Simulation summary

crystal  symmetry  system  theory  remark  surface energy [J/m2]
WN  P63/mmc  (10-10) surface, 4.9 Å film  PBE  -  1.11
ordered MgS0.5Se0.5(11-20) surface  R-3m, no. 166  3.8 Å slab  PBEsol  -  0.65
ordered In0.5Al0.5N(11-20) surface  P3m1, no. 156  8.2 Å slab  PBEsol+D3  doubtful: it includes the strain energy of another functional's geometry  1.86
TiMo  Cmmm  (010) surface, 13.9 Å film  MS2  doubtful: it includes the strain energy of another functional's geometry  2.50